Relaxed structures from a DFT study of these cases:
- the reaction Mn* + Cl* + C2H6(g) → Mn(C2H5)* + HCl(g) at a top Mn atom (originally bonded to 5 Cl) on MnCl2(10-14)
- the reaction Mn(C2H5)* + Cl* → Mn vacancy + MnCl(C2H5)(g) at a top Mn atom (originally bonded to 5 Cl) on MnCl2(10-14)
- the reaction Mn* + 2 Cl* → Mn vacancy + MnCl2(g) at a top Mn atom (originally bonded to 5 Cl) on MnCl2(10-14)
- the reaction Mn* + 2 Cl* + C2H6(g) → Mn vacancy + MnCl(C2H5)(g) + HCl(g) at a top Mn atom (originally bonded to 5 Cl) on MnCl2(10-14)
- the etch reaction MnCl2(s) + C2H6(g) → MnCl(C2H5)(g) + HCl(g) of bulk MnCl2 (R-3m)
- a top Mn atom (originally bonded to 5 Cl) carrying 1 C2H5 (the surface has 1 Cl fewer) on MnCl2(10-14)

They can include metastable forms and reference structures, such as a clean host or a free molecule. Learned potentials proposed many of the starting structures, and made any amorphous part.

A slab (2 C, 47 Cl, 5 H and 24 Mn atoms, net moment 120 μB), relaxed in r2SCAN+rVV10 with the first 18 atoms held:
78
Lattice="13.1473 0 0 5.2802 12.0403 0 0 0 27.5" pbc="T T F"
Cl 13.055 0.14 6
Cl 2.979 2.147 6
Cl 6.051 4.154 6
Cl 9.121 6.161 6
Cl 12.193 8.168 6
Cl 15.264 10.174 6
Cl 8.175 0.903 6.336
Cl 11.246 2.909 6.336
Cl 14.317 4.916 6.336
Cl 4.241 6.923 6.336
Cl 7.312 8.93 6.336
Cl 10.383 10.937 6.336
Mn 10.707 0.38 6.488
Mn 13.779 2.386 6.488
Mn 3.703 4.393 6.488
Mn 6.774 6.4 6.488
Mn 9.845 8.407 6.488
Mn 12.916 10.414 6.488
Mn 8.019 1.137 8.838
Mn 11.087 3.147 8.826
Mn 14.163 5.157 8.825
Mn 4.09 7.159 8.838
Mn 7.161 9.155 8.836
Mn 10.239 11.165 8.836
Cl 10.527 0.662 8.925
Cl 5.544 1.566 8.908
Cl 13.592 2.672 8.923
Cl 8.611 3.583 8.894
Cl 3.516 4.672 8.925
Cl 11.682 5.596 8.881
Cl 6.592 6.672 8.925
Cl 14.759 7.599 8.895
Cl 9.668 8.678 8.924
Cl 4.69 9.599 8.907
Cl 12.741 10.689 8.925
Cl 7.763 11.594 8.887
Cl 13.093 0.141 11.367
Cl 7.969 1.224 11.401
Cl 2.965 2.112 11.366
Cl 11.031 3.247 11.389
Cl 6.037 4.142 11.39
Cl 14.094 5.248 11.389
Mn 11.61 5.706 11.434
Cl 9.11 6.159 11.385
Cl 4.029 7.24 11.4
Cl 12.2 8.178 11.385
Cl 7.114 9.235 11.404
Cl 15.281 10.181 11.39
Cl 10.183 11.241 11.405
Mn 5.481 1.651 11.489
Mn 8.538 3.669 11.461
Mn 14.71 7.7 11.461
Mn 4.637 9.69 11.488
Mn 7.716 11.667 11.452
Mn 13.041 0.618 13.779
Mn 2.55 2.358 13.777
H 12.537 2.772 13.789
H 13.924 3.691 13.803
Mn 5.821 4.34 13.838
Mn 8.929 6.393 13.829
Mn 12.061 8.438 13.829
Mn 15.19 10.46 13.837
Cl 5.332 1.862 13.947
Cl 11.498 5.877 13.938
Cl 4.504 9.907 13.947
Cl 8.428 3.872 13.953
Cl 14.567 7.882 13.953
Cl 7.581 11.87 13.987
C 13.539 2.759 14.256
Cl 6.573 6.584 14.334
Cl 9.706 8.625 14.342
Cl 12.833 10.673 14.335
Cl 10.677 0.669 14.353
Cl 3.455 4.544 14.352
C 13.384 2.974 15.772
H 12.784 3.861 15.999
H 12.897 2.124 16.258
H 14.351 3.104 16.266

A slab (2 C, 47 Cl, 5 H and 24 Mn atoms, net moment 120 μB), relaxed in r2SCAN+rVV10 with the first 18 atoms held:
78
Lattice="13.1473 0 0 5.2802 12.0403 0 0 0 27.5" pbc="T T F"
Cl 13.055 0.14 6
Cl 2.979 2.147 6
Cl 6.051 4.154 6
Cl 9.121 6.161 6
Cl 12.193 8.168 6
Cl 15.264 10.174 6
Cl 8.175 0.903 6.336
Cl 11.246 2.909 6.336
Cl 14.317 4.916 6.336
Cl 4.241 6.923 6.336
Cl 7.312 8.93 6.336
Cl 10.383 10.937 6.336
Mn 10.707 0.38 6.488
Mn 13.779 2.386 6.488
Mn 3.703 4.393 6.488
Mn 6.774 6.4 6.488
Mn 9.845 8.407 6.488
Mn 12.916 10.414 6.488
Mn 8.018 1.136 8.839
Mn 11.086 3.145 8.825
Mn 14.164 5.156 8.825
Mn 4.091 7.159 8.838
Mn 7.161 9.156 8.835
Mn 10.237 11.165 8.835
Cl 10.526 0.661 8.925
Cl 5.543 1.566 8.908
Cl 13.591 2.672 8.923
Cl 8.611 3.582 8.895
Cl 3.518 4.672 8.925
Cl 11.682 5.594 8.881
Cl 6.594 6.672 8.925
Cl 14.76 7.598 8.895
Cl 9.668 8.678 8.924
Cl 4.69 9.599 8.909
Cl 12.74 10.688 8.925
Cl 7.762 11.595 8.889
Cl 13.094 0.14 11.368
Cl 7.969 1.222 11.401
Cl 2.964 2.113 11.367
Cl 11.031 3.247 11.389
Cl 6.038 4.142 11.392
Cl 14.094 5.245 11.389
Mn 11.611 5.706 11.435
Cl 9.111 6.157 11.386
Cl 4.03 7.238 11.4
Cl 12.2 8.177 11.385
Cl 7.115 9.236 11.405
Cl 15.28 10.178 11.39
Cl 10.184 11.241 11.405
Mn 5.482 1.652 11.491
Mn 8.537 3.666 11.462
Mn 14.71 7.696 11.463
Mn 4.638 9.689 11.493
Mn 7.716 11.666 11.454
Mn 13.038 0.631 13.776
Mn 2.551 2.362 13.779
H 12.532 2.793 13.805
H 13.932 3.691 13.801
Mn 5.823 4.34 13.84
Mn 8.93 6.395 13.831
Mn 12.063 8.438 13.829
Mn 15.192 10.458 13.837
Cl 5.332 1.862 13.948
Cl 11.497 5.876 13.939
Cl 4.5 9.904 13.949
Cl 8.43 3.873 13.954
Cl 14.567 7.879 13.953
Cl 7.577 11.876 13.988
Cl 10.677 0.67 14.35
C 13.539 2.766 14.259
Cl 6.575 6.585 14.337
Cl 9.709 8.626 14.343
Cl 12.839 10.672 14.338
Cl 3.457 4.546 14.354
C 13.403 2.981 15.777
H 12.839 3.888 16.013
H 12.887 2.147 16.262
H 14.377 3.073 16.267

A slab (2 C, 47 Cl, 5 H and 24 Mn atoms, net moment 120 μB), relaxed in r2SCAN+rVV10 with the first 18 atoms held:
78
Lattice="13.1473 0 0 5.2802 12.0403 0 0 0 27.5" pbc="T T F"
Cl 13.055 0.14 6
Cl 2.979 2.147 6
Cl 6.051 4.154 6
Cl 9.121 6.161 6
Cl 12.193 8.168 6
Cl 15.264 10.174 6
Cl 8.175 0.903 6.336
Cl 11.246 2.909 6.336
Cl 14.317 4.916 6.336
Cl 4.241 6.923 6.336
Cl 7.312 8.93 6.336
Cl 10.383 10.937 6.336
Mn 10.707 0.38 6.488
Mn 13.779 2.386 6.488
Mn 3.703 4.393 6.488
Mn 6.774 6.4 6.488
Mn 9.845 8.407 6.488
Mn 12.916 10.414 6.488
Mn 8.027 1.134 8.835
Mn 11.099 3.134 8.836
Mn 14.158 5.146 8.823
Mn 4.085 7.169 8.823
Mn 7.155 9.185 8.838
Mn 10.219 11.179 8.841
Cl 10.529 0.652 8.932
Cl 5.553 1.576 8.888
Cl 13.592 2.654 8.927
Cl 8.622 3.583 8.862
Cl 3.512 4.671 8.915
Cl 11.679 5.581 8.879
Cl 6.594 6.694 8.919
Cl 14.745 7.597 8.867
Cl 9.663 8.699 8.923
Cl 4.68 9.613 8.922
Cl 12.731 10.698 8.93
Cl 7.747 11.624 8.912
Cl 6.049 4.173 11.333
Cl 9.135 6.192 11.332
Cl 7.975 1.256 11.405
Cl 2.997 2.16 11.368
Cl 11.015 3.234 11.41
Mn 8.541 3.718 11.404
Cl 14.09 5.22 11.375
Mn 11.627 5.677 11.441
Cl 4.013 7.203 11.353
Mn 14.698 7.659 11.416
Cl 12.198 8.166 11.38
Cl 7.128 9.264 11.407
Cl 10.168 11.282 11.416
Cl 13.058 0.116 11.487
Mn 5.493 1.678 11.452
Mn 4.642 9.668 11.501
Cl 15.256 10.142 11.452
Mn 7.678 11.719 11.499
H 10.436 0.194 13.711
Mn 2.868 2.502 13.804
Mn 5.908 4.5 13.771
Mn 8.959 6.513 13.766
Mn 12.059 8.426 13.824
Cl 5.369 1.94 13.943
Cl 8.384 3.963 13.902
Cl 11.436 5.899 13.944
Cl 14.516 7.709 13.941
Cl 4.461 9.574 13.935
Mn 15.229 10.142 13.923
Mn 12.959 0.586 13.966
Cl 7.562 12.012 14.009
Cl 13.705 2.878 14.26
Cl 3.6 4.748 14.317
Cl 6.638 6.746 14.283
Cl 9.727 8.744 14.289
Cl 12.933 10.608 14.439
C 10.988 0.356 14.667
H 10.498 2.454 14.893
H 16.246 11.488 15.301
C 10.342 1.513 15.422
H 9.263 1.394 15.566
H 10.801 1.622 16.407

A molecule (2 C, 1 Cl, 5 H and 1 Mn atoms, net moment 5 μB), relaxed in r2SCAN+rVV10:
9
pbc="F F F"
Mn 0.07 -0.446 1.802
Cl 0.26 -0.119 3.971
C -0.086 -0.654 -0.21
C 0.005 0.666 -0.988
H -1.034 -1.157 -0.437
H 0.697 -1.343 -0.55
H -0.789 1.361 -0.705
H -0.078 0.513 -2.069
H 0.955 1.178 -0.814
